Calculated properties

RhSi (space group Pnma), freestanding (010) thin film (t = 0.77 nm), 5 atomic layers | RPBE on rescaled r2SCAN geometries (remark: not checked against measurements) | formation energy per atom relative to the parent bulk crystal at 0 K 0.349 eV/atom | excess energy per unit nominal surface area at 0 K 1.55 J/m^2
CoCp(CO)2 adsorbed on bare rutile TiO2(110), coverage 0.87 per nm², intact | r2SCAN+rVV10 (remark: not checked against measurements; depends on the slab's thickness) | adsorption energy (negative if bound) -1.11 eV
polar orthorhombic (Pca21) HfO2 with Sr on 6.25% of the cation sites and Nb on 12.5% of the cation sites, stress-free, one quasi-random Hf26Nb4Sr2O64 cell, uniform polarization reversal with the polar and spacer layers swapping roles | DFT-r2SCAN (remark: the same calculation in r2SCAN+rVV10 missed its lab check; real films switch at far lower fields) | intrinsic coercive field for forward switching, from the steepest slope of the energy path 7.8 MV/cm | intrinsic switching field from the maximum slope of the energy path, backward 12.6 MV/cm
α-PbO2-type TiO2 with 2 La for Ti and 1 W for Ti in 16 formula units, lowest arrangement found, stress-free, space group P1 | r2SCAN+rVV10 (remark: not checked against measurements; the α-PbO2-type cell is partly reconstructed; the α-PbO2-type cell's phonons weren't tested) | min(a, b, c) 4.641 Å | middle value of the three lattice constants 5.169 Å | max(a, b, c) 5.585 Å | V/f.u. 33.43 Å³ | maximum displacement d_max from ideal sites 0.77 Å
gaseous As(SH), name: (sulfanyl)arsenic | G0W0@ωB97X-D3(BJ)//ωB97X-D3(BJ) (remark: not checked against measurements) | IE of occupied level 7, numbered from the top with degenerate levels merged 14.5 eV | IE of occupied level 8, numbered from the top with degenerate levels merged 17.3 eV | IE of occupied level 9, numbered from the top with degenerate levels merged 18.8 eV | IE of occupied level 10, numbered from the top with degenerate levels merged 23.3 eV
HfZrO4 (space group Pc), complex formed by aluminum at the hafnium position and nitrogen at the oxygen position, polar orthorhombic phase, Hf and Zr in alternate (001) planes, charge +1, spin 1/2, on the O site with 2 Hf and 1 Zr at a mean 2.11 Å, about C1 symmetry | r2SCAN on HSE06 geometries | net spin magnetization summed over all Al sites -0.01 electrons | net spin magnetization summed over all Hf sites 0.01 electrons | net spin magnetization summed over all N sites 0.80 electrons | net spin magnetization summed over all O sites 0.20 electrons | net spin magnetization summed over all Zr sites 0.00 electrons
V_As near the interface of Al2O3 with cation-terminated In0.5Ga0.5As(001), 7.9 Å into the In0.5Ga0.5As from interface 1, the upper cation-terminated (001) face of In0.5Ga0.5As against Al2O3 | TASK (remark: one site in one model; shallow levels aren't counted) | q(EF = E_VBM), In0.5Ga0.5As 1 e | charge state with the lowest formation energy for EF at the CBM of In0.5Ga0.5As -1 e
unfunctionalized ZrN(100), ordered monolayer of the amine C4H11N (R-NH2 → RNH2*, R = butyl), 3.82 molecules per nm², 2 per cell | BEEF-vdW on rev-vdW-DF2 geometries (remark: not checked against measurements) | per-molecule reaction energy ΔEr (from the uncoated surface and gaseous reactant, ΔEr < 0 favorable) -0.88 eV | Φ_bare 2.70 eV